mBJ predicts that CaAgP (No. 189) has a computed E<sub>g</sub> (mBJ) of 0.22 eV.